Simulation summary

Formula, Symmetry, Theory, Average volume per atom [Å3/atom]
SrNiAuZn, R3m, r²SCAN, 21